{"formula": "electron-impact fragmentation of MgCl(NH2) gas into the cation Mg(NH2)⁺ and the atomic anion Cl⁻", "xc": "PBE0-D3(BJ)//ωB97X-D3(BJ)", "remark": "not checked against measurements", "thermochemical threshold at 0 K [eV]": 8.40}
{"formula": "polar Pca2₁ phase of HfO2 with 12.5 cat.% Fe and compensating vacancies on 3.12% of O sites", "case": "zero stress, one Hf28Fe4O62 SQS supercell, coherent switching path through the t-phase", "xc": "LDA", "remark": "the same calculation in r2SCAN+rVV10 missed its lab check; real films switch at far lower fields", "intrinsic coercive field from max. dE/dP along the path, forward switching [MV/cm]": 14.9, "intrinsic coercive field from the maximum slope of the switching path, backward [MV/cm]": 6.4}
{"formula": "gas-phase DEA reaction ClO2F + e⁻ → ClOF + O⁻", "xc": "CCSD(T)//ωB97X-D3(BJ)", "remark": "not checked against measurements", "thermochemical threshold at 0 K [eV]": 1.60}
{"formula": "gas-phase release of a singly charged fluorine cation from PdF2⁺ to form PdF", "xc": "ωB97M-V//ωB97X-D3(BJ)", "remark": "not checked against measurements; a ground state's spin is unsure", "E_diss at 0 K [eV]": 8.73}
{"formula": "InGaZnO4", "sg": "P2/m", "case": "S on O's site, Ga and Zn ordered in rows, charge +3, spin 1/2, on the O site with 3 In and 1 Zn at a mean 2.12 Å, about C1 symmetry, nucleus: Ga with 5 O at 1.86 to 2.15 Å, 4.13 Å from the atom with the most spin", "xc": "HSE", "remark": "this charge is never the stable one", "e²qQ/h for ⁶⁹Ga [MHz]": 10.0, "EFG asymmetry parameter η": 0.28, "atomic spin population (Voronoi partitioning) [electrons]": 0.000}
{"formula": "aqueous cleavage of the Si-H bond of Si(OSiH3)2(SiH3)-H (a cluster model of silicon's native oxide) by water", "case": "+3 explicit H2O, pure H2O, associative", "xc": "ωB97M-V/SMD//B3LYP-D4", "remark": "this method missed its lab check; the change with temperature is unreliable", "free energy of activation ΔG_act (80 °C, max. rise from reactants or any prior minimum) [kJ mol⁻¹]": 106.4, "per-bond log10 TST rate (rate in s⁻¹) in water alone at T = 80 °C": -2.9, "free energy of activation ΔG_act (160 °C, max. rise from reactants or any prior minimum) [kJ mol⁻¹]": 122.0, "per-bond log10 TST rate (rate in s⁻¹) in water alone at T = 160 °C": -1.8}
{"formula": "the aqueous cleavage of the Ge-Sn bond of Ge(OH)3-SnH3 (a cluster model of GeSn) by HF2⁻", "case": "3 further explicit waters, etchant at 1 mol/L, associative path", "xc": "PBE0-D3(BJ)/SMD//B3LYP-D4", "remark": "this method missed its lab check", "relative free energy ΔG of the bond-cleaved intermediate Int3 bearing a new group on the centre at 25 °C (separated reactants taken as zero) [kJ mol⁻¹]": 86.6, "ΔG(isolated reactants → TS4 with 2 H transfers) at 25 °C [kJ mol⁻¹]": 98.8, "Gibbs free energy change from the separated reactants to the product complex at 25 °C [kJ mol⁻¹]": 18.9}
{"formula": "the gas-phase dissociative electron attachment e⁻ + VOBr → VO⁻ + Br", "xc": "B2GP-PLYP-D3(BJ)//ωB97X-D3(BJ)", "remark": "not checked against measurements; spin-contaminated", "thermochemical threshold at 0 K [eV]": 2.89}